With DFT-PBEsol, we obtain for antisite disorder in ScAl (Pm-3m) (long-range order parameter 0.00, where 1 is ordered and 0 random, begun with parallel moments) (remark: the lattice partly rebuilt itself on relaxing; a cell changed shape, which a film might not allow; relaxed without spin) a density ρ of 3.02 g/cm^3 and a (V − V_perfect)/V_perfect at equal number of lattice sites (uncertainty ≥ 0.5 pp) of 5.0 %.
Calculations on F at the symmetric (202̄1)[12̄10] tilt GB in Ru (hcp) (occupying Ru lattice sites, 1.39 solutes per nm²) with LAK + Landauer transport (remark: the same calculation in r2SCAN missed its lab check on pure metals' clean boundaries; may not be converged) yield a ΔRA relative to the clean boundary of 0.073 fΩ m², an area-normalized resistance of 0.539 fΩ m², a mean electron reflection probability of 44.8 % and a Landauer conductance per unit area of 0.8311 ×10¹⁵ S/m².
With r²SCAN+rVV10, we obtain for a vacuum-separated Hf₀.₅Zr₀.₅O₂ (111) slab containing 6 cation layers and constructed from the monoclinic structure (space group P21/c) (Hf/Zr alternating planes, bare surfaces, 2 La_Hf and 1 V_O per 49 Å² cell, dopants in the central layers) (remark: not checked against measurements) an average effective coordination number of La of 7.05, an average bond length d_avg at the La site of 2.443 Å, an average net Bader charge per La atom of 2.15 e, a nearest-neighbor La–La distance of 3.65 Å, a d_min(La–V_O) of 1.82 Å and a mean change in the vectors of bonds distant from the dopant sites of 0.11 Å.
With harmonic transition-state theory on optB88-vdW//rev-vdW-DF2, we obtain for the reaction Mo((CH3)3CN)2(N(CH3)2)2* → Mo((CH3)3CN)2(N(CH3)2)* + N(CH3)2* on Si-terminated tetragonal MoSi2(112) precovered with 1.8 (CH3)3CN per nm² (1.65 nm² cell) (remark: the same calculation in rev-vdW-DF2 missed its lab check on clean surfaces' barriers; the surface itself rearranges; the barrier may be far too high, as the path may not begin at the reactant's lowest pose; the layer rearranges into a higher form than its reference, and a lower one may exist; may be too fast, as any rise to the separated fragments isn't counted) a 200 °C forward rate constant, log10(k/s⁻¹) of 2.5, a 300 °C forward rate constant, log10(k/s⁻¹) of 4.4 and a 400 °C forward rate constant, log10(k/s⁻¹) of 5.7.
With LAK on r²SCAN geometries, we obtain for an O atom (bonded to 2 In and 1 Ga at 1.86 to 2.10 Å) in amorphous In-Ga-Zn-O (In:Ga:Zn = 3:2:1) (quenched structure 5, no defects) (remark: such values missed their lab check; a learned potential made the glass) a ¹⁷O NMR quadrupolar coupling parameter C_Q of 5.01 MHz.
Calculations on the reaction OMe* → H2C=O* + H* (ligand's decomposition on a metal; following MeOH → OMe* + H) on clean tantalum (110) surface (surface supercell of 1.23 nm²) with r²SCAN+rVV10 yield an activation energy of 0.80 eV and a ΔE‡_rev of 1.21 eV.
With DFT-HSE06, we obtain for the Ca_Al–Si_Al complex in corundum (aluminium oxide) (charge -1, spin 1/2, about C1 symmetry, nucleus: O with 3 Al at 1.79 to 1.93 Å, 2.29 Å from the atom with the most spin) (remark: this charge is never the stable one) a ¹⁷O isotropic hyperfine coupling constant of -127 MHz, an A_dip(¹⁷O) (A∥ = A_iso + 2A_dip) of -15.4 MHz, an eQV_zz/h at the ¹⁷O nucleus of 2.51 MHz, an asymmetry parameter η of 0.83, a net spin within the atom's Voronoi cell of 0.109 electrons and an integrated s spin density inside the atomic PAW sphere of 0.014 electrons.
Calculations on an Ta atom inserted into amorphous Ir₄₅Ta₅₅ (initially placed in the largest voids and relaxed, averaged over sites) with PBEsol on r²SCAN geometries (remark: not checked against measurements; a learned potential made the glass) yield an incorporation energy with respect to bulk Ta of 0.35 eV.
Calculations on gaseous PO2Cl (name: chlorodioxophosphorus) with binary-encounter-Bethe (BEB) theory on G0W0 levels//ωB97X-D3(BJ) (remark: not checked against measurements) yield a peak position of the electron-impact ionization cross section of 86 eV.
Calculations on La on Hf's site next to interstitial H in HfO2 (Pca21) (charge +1, spin 1/2, about C1 symmetry, nucleus: Hf with 7 O at 2.02 to 2.26 Å, 4.02 Å from the atom with the most spin) with PBEsol on HSE06 geometries (remark: a lower, rearranged state exists; the electron may be partly the host's own) yield a net spin within the atom's Voronoi cell of 0.007 electrons.
With DFT-r2SCAN, we obtain for 3C-SiC (F-43m) with Be on 1.56% of the Si sites (7.6×10²⁰ cm⁻³) (periodic array of neutral dopants, at the undoped r2SCAN lattice, site symmetry 3m, no spin-orbit coupling) (remark: not checked against measurements; another form is close in energy, and other methods may prefer it) a height of the valence-band maximum (VBM) above the Fermi energy of 0.048 eV and a Fermi level position below the conduction band minimum of 1.758 eV.
With HSE06 on r²SCAN geometries, we obtain for an O atom (bonded to 2 In and 2 Zn; 3.78 Å from the defect) at an O vacancy with one H 2.6 Å away (charge -1; as H on metal; the missing O was bonded to 2 In and 2 Zn; the metals nearest to the vacant site are In at 1.6 Å, In at 2.0 Å, Zn at 2.2 Å, Zn at 2.3 Å and Ga at 3.4 Å) in amorphous InGaZnO4 of low density (5.24 g/cm³) (remark: such values missed their lab check; a learned potential made the glass; metals trap two of the electrons, and in HSE06 such forms are almost never as stable as charge +1) a ¹⁷O NMR quadrupolar coupling parameter C_Q of 1.91 MHz.
Calculations on an O atom (bonded to 4 In; 2.76 Å from the defect) (the higher in shift of 2 such) at an O vacancy (charge +2; the missing O was bonded to 4 In; nearest metals In at 2.3 Å, In at 2.4 Å, In at 2.5 Å, In at 2.8 Å and Zn at 3.4 Å) in a-InZnO (In:Zn = 2:1) with DFT-r2SCAN (remark: not checked against measurements; a learned potential made the glass; without the cell's charged background, about 0.2 eV higher per unit of positive charge; with the core hole its sign may differ) yield an initial-state ΔBE(O 1s) vs. the O mean in the defect-free film of 0.62 eV and an initial-state oxygen 1s core-electron binding energy minus that of the same atom without the defect of 0.44 eV.
With DFT-r2SCAN, we obtain for a free-standing [100] nanowire (d = 0.76 nm) of tantalum(IV) carbide (Fm3̄m) (18 atoms per unit cell, composition Ta₉C₉, T = 300 K, transport along the wire axis, projected onto atomic spheres) a ballistic conductance fraction at undercoordinated sites of 87.0 %.
Calculations on the etch step (*O)SiF3 + HCl(g) → *OH + SiClF3(g) (HCl breaking the last Si-O back bond; once the site has reacted with 2 HF) on amorphous SiO2 with 4.1 F per nm² (at the Si that starts bonded to F at 1.56, F at 1.57, F at 1.57 and O at 1.60 Å, whose 1.60 Å bond breaks, 1.45 nm² cell) with transition-state theory on HSE06-D3(BJ)//r²SCAN+rVV10 with a ωB97M-V cluster correction (remark: r2SCAN+rVV10 missed its lab check on barriers; one patch of a glass that a learned potential made; one site of one small amorphous model; the surface is metastable, as it has a lower form) yield a decadic logarithm of the barrier-crossing frequency per vacant site in s⁻¹ from the gas at 1 Torr and 25 °C of -20.5, a decadic logarithm of the barrier-crossing frequency per vacant site in s⁻¹ from the gas at 1 Torr and 250 °C of -10.9, a decadic logarithm of the barrier-crossing frequency per vacant site in s⁻¹ from the gas at 1 Torr and 600 °C of -5.7, a log10 k (k in s⁻¹, reaction from the adsorbed state, 25 °C) of -13.5 and a log10 k (k in s⁻¹, reaction from the adsorbed state, 250 °C) of -2.6.
With PBEsol on HSE06 geometries, we obtain for a Ge_Hf center in zircon-type hafnium(IV) silicate (charge +1, spin 1/2, about C1 symmetry, nucleus: Ge with 6 O at 1.89 to 2.01 Å, part of the defect, 2.91 Å from the atom with the most spin) (remark: the isotropic part lacks core polarization) an isotropic component of the germanium-73 hyperfine tensor of -0.18 MHz and a ⁷³Ge axial hyperfine parameter b (defined by A∥ = a + 2b) of 0.02 MHz.
Calculations on CH3CHO adsorbed on Al-terminated NiAl(100) with detailed balance with unit sticking on r²SCAN+rVV10//rev-vdW-DF2 (remark: the same calculation in rev-vdW-DF2 missed its lab check on binding energies) yield a desorption rate constant at 200 °C, log10(k/s⁻¹) of -9.8, a desorption rate constant at 300 °C, log10(k/s⁻¹) of -4.9 and a desorption rate constant at 400 °C, log10(k/s⁻¹) of -1.6.
Calculations on TaI₅/Al-terminated Al₃Ta(110) with an H precoverage of 17.2 nm⁻² (A = 1.4 nm²) with rev-vdW-DF2 (remark: this method missed its lab check on clean surfaces; the surface itself rearranges; it may split as it lands; an adsorbed state may be short-lived; the search may have missed a lower arrangement of the layer; may include a further rebuilding of the surface; it binds differently on the clean surface) yield a shift in adsorption energy vs. the clean surface (positive if weaker) of 0.79 eV.
With DFT-HSE06, we obtain for a Co_Ti center in anatase (titanium(IV) oxide) (charge +1, spin 1, about Cs symmetry, nucleus: O with 1 Co at 1.90 Å and 2 Ti at 1.92 to 1.98 Å, 1.9 Å from the atom with the most spin, mean of 2 alike) (remark: a lower, rearranged state exists) a ¹⁷O isotropic hyperfine coupling constant of -2.06 MHz, an A_dip(¹⁷O) (A∥ = A_iso + 2A_dip) of 2.40 MHz, an eQV_zz/h at the ¹⁷O nucleus of -5.42 MHz, an asymmetry parameter η of 0.22, a net spin within the atom's Voronoi cell of -0.018 electrons and a p contribution to the site's PAW-sphere spin magnetisation of -0.015 electrons.
Calculations on a Pd_N center in tantalum nitride Ta₄N₃ (I4/mmm) (NaCl-type lattice with ordered vacancies, most favourable of the nonequivalent sites) with PBEsol on r²SCAN geometries (remark: not checked against measurements) yield a Pd impurity formation energy, referenced to bulk Pd and N₂ of 7.18 eV.
With PBE0-D3(BJ) on r²SCAN+rVV10 geometries, we obtain for the reaction Si-O + HCl → Si-Cl + H-O of one molecule with one Si-O bond in Si₄O₅N₂ with an amorphous structure (site selected as typical, Si–O distance 1.64 Å, first shell of 3 O and 1 N for the attacked Si and 2 Si for the leaving O, Si–O–Si = 117°) (remark: the same calculation in r2SCAN+rVV10 missed its lab check on reaction energies; a learned potential made the glass) an energy change on reaction, starting from the free gas and the gas-free glass (negative when favoured) of 1.19 eV.
With DD-r²SCAN, we obtain for P on Si's site next to a vacancy of Si in zinc-blende SiGe (F-43m) (an ordered alloy, net spin 1 μB at charge -2 and 0 μB at charge -3) (remark: the same atoms are lower as another defect; such values missed their lab check) an emission bandwidth at 0 K for hole capture by a center of charge -3 of 0.08 eV.
With BEEF-vdW on rev-vdW-DF2 geometries, we obtain for an ordered monolayer of the carboxylic acid C19H38O2 (R-COOH → RCOO* + ½ H2, R = octadecyl) on pristine (110) facet of Cu (grafting density 5.58 molecules/nm², 1 per simulation cell) (remark: not checked against measurements; a thicker slab binds a little more weakly) a reaction energy per molecule relative to the uncoated surface and gas-phase molecules (negative = favorable) of -1.81 eV.
Calculations on the etch step (*Ge)(*GeH)2Ge(OH) + H2O(g) + NH3(g) → (*GeH)2Ge(OH)2 + *GeH + NH3(g) (H2O breaking the Ge-Ge back bond, with NH3 as the proton's relay) on Ge(110), with one H on each top Ge atom (1.36 nm² cell) with r²SCAN+rVV10 (remark: the saddle covers only a later part of the step) yield a zero-point energy term ΔZPE in the reaction barrier from the adsorbed state of -0.14 eV and a ZPE correction to the transition-state energy relative to the separated reactants of 0.04 eV.
Calculations on the reaction TiCpCl3* → TiCl3* + (Cp)* on Si-terminated C54-TiSi2(111) precovered with 7.3 CH3 per nm² (A = 1.36 nm²) with RPBE//rev-vdW-DF2 (remark: the surface itself rearranges; the layer rearranges into a lower form than its reference; counts from the reactant's rearranged layer; the top may be too high, as its layer is in a higher form than the reactant's; may include a further rebuilding of the surface; only an estimate, as no saddle converged; the reactant is unbound in this method, so this means little) yield an activation energy (Ea) relative to the adsorbed reactant state of 3.85 eV.
With HSE06 ΔSCF on r²SCAN+rVV10 geometries, we obtain for a Cl atom (bonded to 2 In of the surface) of reacted HfCl4 (split into Cl3Hf (on In and O) and Cl (on In)) on C-type (bixbyite) In₂O₃(111) without adsorbates (surface coverage 0.56 nm⁻²) (remark: its lab check passed, but had no case like this; other products may be lower) a Cl 2p3/2 binding energy (referenced to the vacuum level of the adsorbate-free surface, calibrated to one measured line) of 203.28 eV.
With DFT (LDA), we obtain for cation-deficient wurtzite Zn₀.₆₇Mg₀.₃₃O with 4.17% of cation sites vacant to compensate Sc on 8.33% of cation sites (σ = 0, Zn₂₆Mg₁₆Sc₄O₄₈ SQS (one configuration), homogeneous P reversal, wurtzite → h-BN-like → inverted wurtzite) (remark: not checked against measurements) a polarisation switching barrier of 16.0 meV per formula unit and an energy of the switched state relative to the initial state, with the dopant sites unchanged of 11.7 meV per formula unit.
Calculations on the reaction Co(CH2CHCH2)(CO)3* → Co(CH2CHCH2)(CO)2* + CO* on Si-terminated CoSi2(111) precovered with 6.1 Co per nm² (1.49 nm² cell) with rev-vdW-DF2 (remark: the barrier may be far too high, as the path may not begin at the reactant's lowest pose) yield a r(Co···C) of the scissile bond in the transition structure of 2.58 Å, a ν_imag of the transition state (magnitude, slab frozen) of 50 cm-1, a net adsorbate charge at the transition state from Bader analysis of -0.72 e and a ΔZPE‡ (forward) of 0.00 eV.
With DFT-HSE06, we obtain for Ga on the As sublattice near the interface of an In₀.₅Ga₀.₅As film pseudomorphic to InP(001) (6.7 Å deep in In₀.₅Ga₀.₅As from interface 1, site coordinated by 2 Ga and 2 In) (remark: one site in one model; one charge is only metastable; this method missed its lab check) an ET,vert(-1→-2) − EV(In₀.₅Ga₀.₅As) of 0.99 eV, a relaxation energy after the vertical transition from charge -1 to -2 of 0.23 eV, an ET,vert(-2→-1) − EV(In₀.₅Ga₀.₅As) of 0.54 eV, a relaxation energy after the vertical transition from charge -2 to -1 of 0.22 eV and a configuration coordinate displacement ΔQ for the -1/-2 transition of 4.1 amu^½ Å.
Calculations on w-GaN:In with In at 16.7% of cation sites ((0001) film, 0% biaxial strain, Ga₄₀In₈N₄₈ SQS cell, homogeneous polarization switching via the h-BN-like structure) with DFT-PBEsol (remark: the same calculation in r2SCAN+rVV10 missed its lab check; real films switch at far lower fields) yield an intrinsic coercive field from the maximum slope of the switching path, forward of 42.2 MV/cm and an intrinsic coercive field from the maximum slope of the switching path, backward of 42.3 MV/cm.
With RPBE on r²SCAN geometries, we obtain for a Sb_C center in niobium(IV) carbide (Fm3̄m) (remark: not checked against measurements; the ideal crystal is unstable in this method) a solution energy of Sb relative to bulk Sb and diamond of 6.92 eV.
With rev-vdW-DF2, we obtain for HCO(ads) on Rh(111) with an initial acetylacetonate coverage of 1.3 per nm² (1.57 nm² cell, acac: acetylacetonate) a sum of net atomic Bader charges over the adsorbate of -0.39 e, an adsorbate-induced work function change of 0.00 eV and a highest harmonic vibrational frequency of the adsorbate of 2863 cm-1.